At the DFT (r2SCAN) level, an O atom (bonded to 4 In at 2.05 to 2.29 Å) in amorphous InGaZnO4 cooled from the melt at 3 K/ps (defect-free, melt-quenched sample 4) (remark: such values missed their lab check; a learned potential made the glass) shows a quadrupole coupling C_Q of ¹⁷O of -1.59 MHz and a field-gradient asymmetry η of 0.79.
At the HSE06 on r2SCAN geometries level, an O atom (bonded to 2 In and 1 Ga; 3.17 Å from the defect) at an O vacancy (charge +2; the missing O was bonded to 1 In, 1 Ga and 1 Zn; nearest metals Zn at 2.2 Å, In at 2.2 Å, Ga at 2.3 Å, Zn at 3.3 Å and In at 3.4 Å) in amorphous InGaZnO_x (In/Ga/Zn molar ratio 4/2/3) (remark: such values missed their lab check; a learned potential made the glass) shows a quadrupole coupling C_Q of ¹⁷O of 5.59 MHz.
At the DFT (r2SCAN) level, an O atom (bonded to 3 Ga; to 4 Ga without the defect; 3.26 Å from the defect) at an O vacancy (charge +2; the missing O was bonded to 3 Ga; nearest metals Ga at 2.2 Å, Ga at 2.4 Å, Ga at 2.7 Å, Ga at 3.4 Å and Ga at 3.5 Å) in a-Ga2O3 (remark: such values missed their lab check; a learned potential made the glass) shows a quadrupole coupling C_Q of ¹⁷O of 3.72 MHz and a field-gradient asymmetry η of 0.88.
According to HSE06 on r2SCAN geometries, an O atom (bonded to 2 In and 1 Ga; 3.44 Å from the defect) at an O vacancy holding one H (charge -1; as H on metal; the missing O was bonded to 3 In; nearest metals In at 2.1 Å, In at 2.1 Å, In at 2.2 Å, Ga at 3.3 Å and In at 3.3 Å) in amorphous InGaZnO_x (In/Ga/Zn molar ratio 2/1/2) (remark: such values missed their lab check; a learned potential made the glass; metals trap two of the electrons, and in HSE06 such forms are almost never as stable as charge +1) has a quadrupole coupling C_Q of ¹⁷O of 4.66 MHz.
At the DFT (r2SCAN) level, an O atom (neighbours Ga at 1.85 Å (which has 5 O), Ga at 1.93 Å (6 O), In at 2.31 Å (5 O); 2.59 Å from the defect) at interstitial H (charge -1; as H on metal; nearest metals In at 1.9 Å, In at 2.0 Å, Zn at 2.8 Å, In at 2.9 Å and Ga at 3.2 Å) in amorphous In-Ga-Zn oxide (In:Ga:Zn = 1:4:1) (remark: such values missed their lab check; a learned potential made the glass; usually not the lowest form at this charge) shows a quadrupole coupling C_Q of ¹⁷O of -4.75 MHz and a field-gradient asymmetry η of 0.69.
According to LAK on r2SCAN geometries, an O atom (bonded to 2 In and 1 Ga; 2.60 Å from the defect) at interstitial H (charge -1; as H on metal; nearest metals In at 1.9 Å, In at 2.0 Å, Zn at 2.5 Å, Ga at 2.7 Å and Zn at 3.1 Å) in amorphous In-Ga-Zn oxide (In:Ga:Zn = 2:2:1) (remark: such values missed their lab check; a learned potential made the glass; usually not the lowest form at this charge; includes a lasting rearrangement of the glass) has a quadrupole coupling C_Q of ¹⁷O of 4.67 MHz.
At the DFT (r2SCAN) level, an O atom (bonded to 2 Ga and 1 Zn; 2.92 Å from the defect) at an O vacancy holding two H (charge +2; as one H on metal and a hydroxyl; the missing O was bonded to 1 Ga and 3 Zn; nearest metals Zn at 1.8 Å, Zn at 1.9 Å, Zn at 2.1 Å, Ga at 2.4 Å and In at 3.4 Å) in amorphous InGaZnO_x (In/Ga/Zn molar ratio 1/2/1) (remark: such values missed their lab check; a learned potential made the glass) shows a quadrupole coupling C_Q of ¹⁷O of 4.95 MHz and a field-gradient asymmetry η of 0.18.
At the HSE06 on r2SCAN geometries level, an O atom (bonded to 1 Ga and 2 Zn; 3.52 Å from the defect) at interstitial H (charge +1; as a hydroxyl; nearest metals Zn at 2.5 Å, Zn at 2.7 Å, Zn at 2.8 Å, Ga at 2.8 Å and Ga at 3.1 Å) in amorphous Ga-Zn oxide (Ga:Zn = 1:2) (remark: such values missed their lab check; a learned potential made the glass; includes a lasting rearrangement of the glass) shows a quadrupole coupling C_Q of ¹⁷O of 4.82 MHz.
According to r2SCAN with semicore states, an O atom (bonded to 2 Ga and 1 Zn at 1.84 to 2.01 Å) in amorphous InGaZnO_x (In/Ga/Zn molar ratio 1/3/6) (defect-free, melt-quenched sample 1) (remark: such values missed their lab check; a learned potential made the glass) has a quadrupole coupling C_Q of ¹⁷O of 5.15 MHz.
According to r2SCAN with semicore states, an O atom (bonded to 3 In at 2.04 to 2.15 Å) in amorphous InGaZnO_x (In/Ga/Zn molar ratio 10/1/1) (defect-free, melt-quenched sample 1) (remark: such values missed their lab check; a learned potential made the glass) has a quadrupole coupling C_Q of ¹⁷O of 4.47 MHz.
At the LAK on r2SCAN geometries level, an O atom (bonded to 1 In and 2 Ga; 4.00 Å from the defect) at interstitial H (charge -1; as H on metal; nearest metals In at 1.9 Å, In at 2.0 Å, In at 3.2 Å, In at 3.4 Å and In at 3.5 Å) in amorphous In-Ga oxide (In:Ga = 3:1) (remark: such values missed their lab check; a learned potential made the glass; usually not the lowest form at this charge) shows a quadrupole coupling C_Q of ¹⁷O of 5.50 MHz.
At the HSE06 on r2SCAN geometries level, an O atom (bonded to 3 In and 1 Ga; 3.81 Å from the defect) at interstitial H (charge +1; as a hydroxyl; nearest metals In at 2.6 Å, In at 2.6 Å, In at 2.7 Å, Ga at 2.8 Å and Ga at 2.9 Å) in amorphous InGaZnO_x (In/Ga/Zn molar ratio 3/1/2) (remark: such values missed their lab check; a learned potential made the glass) shows a quadrupole coupling C_Q of ¹⁷O of -3.54 MHz.
According to HSE06 on r2SCAN geometries, an O atom (bonded to 1 In, 1 Ga and 1 Zn; 2.88 Å from the defect) at an O vacancy holding one H (charge -1; as H on metal; the missing O was bonded to 2 Ga and 1 Zn; nearest metals Zn at 1.9 Å, Ga at 2.0 Å, Ga at 2.7 Å, Ga at 3.2 Å and In at 3.4 Å) in amorphous In-Ga-Zn oxide (In:Ga:Zn = 1:3:2) (remark: such values missed their lab check; a learned potential made the glass; metals trap two of the electrons, and in HSE06 such forms are almost never as stable as charge +1) has a quadrupole coupling C_Q of ¹⁷O of 3.79 MHz.
According to DFT (r2SCAN), an O atom (bonded to 1 In, 1 Ga and 1 Zn; 3.21 Å from the defect) at an O vacancy (charge 0; the missing O was bonded to 2 Ga and 1 Zn; nearest metals Ga at 1.4 Å, Ga at 1.6 Å, Zn at 1.7 Å, Ga at 3.1 Å and Ga at 3.5 Å) in amorphous InGaZnO_x (In/Ga/Zn molar ratio 1/1/4) (remark: such values missed their lab check; a learned potential made the glass) has a quadrupole coupling C_Q of ¹⁷O of 5.19 MHz and a field-gradient asymmetry η of 0.05.
At the HSE06 on r2SCAN geometries level, an O atom (bonded to 2 In, 1 Ga and 1 Zn; 3.39 Å from the defect) at an O vacancy holding two H (charge +2; as one H on metal and a hydroxyl; the missing O was bonded to 2 In and 1 Zn; nearest metals In at 1.9 Å, Zn at 2.3 Å, In at 2.6 Å, Ga at 2.9 Å and Ga at 3.3 Å) in amorphous InGaZnO_x (In/Ga/Zn molar ratio 3/2/1) (remark: such values missed their lab check; a learned potential made the glass) shows a quadrupole coupling C_Q of ¹⁷O of -1.49 MHz.
At the LAK on r2SCAN geometries level, an O atom (bonded to 1 In and 3 Ga at 2.00 to 2.14 Å) in amorphous InGaZnO_x (In/Ga/Zn molar ratio 2/1/1) (defect-free, melt-quenched sample 4) (remark: such values missed their lab check; a learned potential made the glass) shows a quadrupole coupling C_Q of ¹⁷O of 1.98 MHz.
According to DFT (r2SCAN), an O atom (bonded to 2 In and 2 Zn at 1.94 to 2.36 Å) in a-InZnO (In:Zn = 1:1) (defect-free, melt-quenched sample 4) (remark: such values missed their lab check; a learned potential made the glass) has a quadrupole coupling C_Q of ¹⁷O of -1.64 MHz and a field-gradient asymmetry η of 0.89.
At the LAK on r2SCAN geometries level, an O atom (bonded to 1 In, 1 Ga and 1 Zn; 3.12 Å from the defect) at interstitial H (charge -1; as a hydroxyl; nearest metals Zn at 2.3 Å, Zn at 2.6 Å, Zn at 2.6 Å, In at 2.7 Å and Ga at 3.0 Å) in amorphous InGaZnO_x (In/Ga/Zn molar ratio 5/1/3) (remark: such values missed their lab check; a learned potential made the glass; it may ionize in a larger cell; metals trap two of the electrons, and in HSE06 such forms are almost never as stable as charge +1) shows a quadrupole coupling C_Q of ¹⁷O of 3.75 MHz.
According to DFT (r2SCAN), an O atom (bonded to 2 In and 2 Ga at 1.90 to 2.51 Å) in amorphous In-Ga-Zn oxide (In:Ga:Zn = 4:1:1) (defect-free, quenched sample 3) (remark: such values missed their lab check; a learned potential made the glass) has a quadrupole coupling C_Q of ¹⁷O of 3.73 MHz and a field-gradient asymmetry η of 0.80.
According to DFT (r2SCAN), an O atom (bonded to 2 In and 2 Ga at 1.87 to 2.29 Å) in a-InGaO (In:Ga = 1:1) (defect-free, melt-quenched sample 4) (remark: such values missed their lab check; a learned potential made the glass) has a quadrupole coupling C_Q of ¹⁷O of 3.10 MHz and a field-gradient asymmetry η of 0.79.
According to LAK on r2SCAN geometries, an O atom (bonded to 3 In and 1 Zn; 3.82 Å from the defect) at an O vacancy holding one H (charge +1; as H on metal; the missing O was bonded to 2 In and 2 Zn; nearest metals In at 2.1 Å, Zn at 2.2 Å, Zn at 2.6 Å, In at 2.6 Å and Zn at 3.3 Å) in amorphous In-Zn oxide (In:Zn = 2:1) (remark: such values missed their lab check; a learned potential made the glass) has a quadrupole coupling C_Q of ¹⁷O of 2.79 MHz.
At the HSE06 on r2SCAN geometries level, an O atom (bonded to 2 Ga and 1 Zn at 1.86 to 2.00 Å) in a-GaZnO (Ga:Zn = 2:1) (defect-free, melt-quenched sample 1) (remark: such values missed their lab check; a learned potential made the glass) shows a quadrupole coupling C_Q of ¹⁷O of 3.33 MHz.
According to DFT (r2SCAN), an O atom (bonded to 1 In and 3 Zn; 3.40 Å from the defect) at an O vacancy holding one H (charge -1; as H on metal; the missing O was bonded to 1 In and 3 Zn; nearest metals Zn at 1.5 Å, Zn at 1.7 Å, Zn at 1.8 Å, Zn at 2.6 Å and Zn at 2.9 Å) in a-InZnO (In:Zn = 1:3) (remark: such values missed their lab check; a learned potential made the glass; metals trap two of the electrons, and in HSE06 such forms are almost never as stable as charge +1) has a quadrupole coupling C_Q of ¹⁷O of -2.48 MHz and a field-gradient asymmetry η of 0.55.
At the LAK on r2SCAN geometries level, an O atom (bonded to 4 In at 2.07 to 2.27 Å) in amorphous In-Ga oxide (In:Ga = 2:1) (defect-free, quenched sample 1) (remark: such values missed their lab check; a learned potential made the glass) shows a quadrupole coupling C_Q of ¹⁷O of -1.16 MHz.